Simulation summary

crystal	space group	case	functional	²⁵Mg quadrupolar coupling constant CQ [MHz]	Voronoi atomic spin population ρ [electrons]
MgO	Fm-3m	Ga on Mg's site next to Sc on Mg's site, charge -1, spin 1/2, about C2v symmetry, nucleus: Mg with 6 O at 2.09 to 2.16 Å, 2.88 Å from the atom with the most spin, mean of 4 alike	r2SCAN on HSE06 geometries	2.54	0.024